Computed values

RPA, on RPBE's structures run on (001)-oriented gamma-Ni3Mo surface, sites: 1 finished: N adsorption energy (RPA) = -0.66 eV